DFT results

amorphous In-Ga-Zn-O (In:Ga:Zn = 1:4:1), Ga atom (bonded to 4 O; 3.93 Å from the defect) at interstitial H (charge +1; as a hydroxyl; nearest metals Ga at 2.4 Å, Ga at 2.4 Å, Zn at 2.4 Å, Ga at 2.8 Å and Zn at 3.1 Å) / LAK on r2SCAN geometries (remark: such values missed their lab check; a learned potential made the glass) / ⁷¹Ga NMR quadrupolar coupling parameter C_Q 15.9 MHz
ferroelectric o-phase (Pca21) Hf0.5Zr0.5O2 (001) layer between two grounded Mo-terminated MoN (0001) contacts, single-domain ordered-alloy film of 8 cation layers, abrupt interfaces, NiAs-type MoN coherently strained to the film, cubic fluorite as the polarization reference / r2SCAN+rVV10 (remark: not checked against measurements; the electrode is strained by up to 8.1%) / out-of-plane electric field Ez inside the film (negative if antiparallel to P) 5.4 MV/cm
WC (space group P-6m2), S trapped at a vacancy of C, S next to 6 W and 8 C, including the vacancy's formation, S taken from S2 gas, removed C referred to the pure element / RPBE on rescaled r2SCAN geometries (remark: not checked against measurements) / solution energy without ZPE correction 0.62 eV / dissolution energy with r2SCAN zero-point correction 0.69 eV
cubic BN (space group #216), Zn substituting for B, net spin 2 μB at charge +1 and 1 μB at charge 0 / HISS (remark: such values missed their lab check) / luminescence band width at 0 K for capture of an electron by the defect with charge +1 0.55 eV
amorphous In-Ga oxide (In:Ga = 1:2), O atom (bonded to 1 In and 2 Ga; 3.44 Å from the defect) at interstitial H (charge -1; as a hydroxyl; nearest metals Ga at 2.5 Å, Ga at 2.5 Å, Ga at 2.5 Å, Ga at 2.6 Å and In at 2.8 Å) / HSE06 on r2SCAN geometries (remark: such values missed their lab check; a learned potential made the glass; metals trap two of the electrons, and in HSE06 such forms are almost never as stable as charge +1; includes a lasting rearrangement of the glass) / ¹⁷O quadrupolar coupling constant C_Q 5.18 MHz
indium zinc oxide (amorphous, 1 In per 3 Zn), O atom (bonded to 1 In and 3 Zn at 1.95 to 2.14 Å), no defects, quench #7 / r2SCAN with semicore states (remark: such values missed their lab check; a learned potential made the glass) / ¹⁷O quadrupolar coupling constant C_Q 1.70 MHz
SiO2(101) (α-cristobalite, single SiOH: 4.9 nm⁻²), Hf atom (in C6H17HfN2S; bonded to 2 N and S, and to 2 O of the surface) of the adsorbed product of the step O-Hf(NEtMe)3* + H2S → O-Hf(NEtMe)2(SH)* + HNEtMe (earlier: Hf(NEtMe)4 binds at O-H and loses NEtMe as HNEtMe), coverage = 0.61/nm2 / r2SCAN+rVV10 (remark: the product may have lower forms) / shortest Hf–N bond 2.01 Å / longest Hf–N bond 2.02 Å / bonded Hf–S distance 2.51 Å / min. Hf-O bond length (to surface) 1.98 Å / maximum bond length r_max(Hf–O_surf) 2.49 Å / height along the surface normal, measured from the adsorbate-free slab's topmost heavy atom 1.4 Å
P-4m2 InAlP2 with 6.8×10²⁰ Mg atoms/cm³ occupying 6.25% of the In positions, non-SOC calculation, ordered alloy host at its undoped r2SCAN lattice constants, periodic neutral impurity array / TASK on r2SCAN geometries (remark: not checked against measurements) / cell volume times rms matrix element of the dopant potential between valence states separated by 0.55 Å⁻¹ and lying 0.19 eV from the band edge 32 eV Å³
sinoite (Si2N2O), substitutional F on the O site paired with substitutional P on the Si site (F_O–P_Si), charge -1, spin 1/2, about C1 symmetry, nucleus: Si with 1 O at 1.62 Å, 3 N at 1.71 to 1.74 Å and 1 P at 2.49 Å, 2.49 Å from the atom with the most spin / HSE06 (remark: this charge is never the stable one; the isotropic part lacks core polarization) / Fermi-contact hyperfine coupling a for silicon-29 5.30 MHz / anisotropic ²⁹Si hyperfine constant b (A∥ = a + 2b) -6.67 MHz
gas-phase dissociative electron attachment e⁻ + VCpF → VCp + F⁻ / PBE0-D3(BJ)//ωB97X-D3(BJ) (remark: not checked against measurements) / minimum energy thermochemically required for the reaction at 0 K 3.29 eV
single Au atom adsorbed on clean TaC(100) / r2SCAN+rVV10 / nearest-neighbor Ta distance at the lowest-energy site 2.80 Å / perpendicular height over the clean surface's highest atom, in the most favorable site 2.23 Å / QTAIM (Bader) charge at the minimum-energy site -0.52 e / adatom local spin magnetic moment, magnitude, by Hirshfeld analysis at the energetically most favorable site 0.00 μB
the reaction MoI4(g) + 8 SiH3Cl(g) → MoSi2(s) + 4 SiCl2(g) + 2 SiI2(g) + 12 H2(g) / RPBE//rev-vdW-DF2 (remark: this method missed its lab check, putting depositions too far uphill) / reaction energy without zero-point or thermal corrections 4.80 eV / ΔrG at 200 °C, pi = 1 bar for every gas -0.97 eV / ΔrG at 300 °C, pi = 1 bar for every gas -2.03 eV / ΔrG at 400 °C, pi = 1 bar for every gas -3.11 eV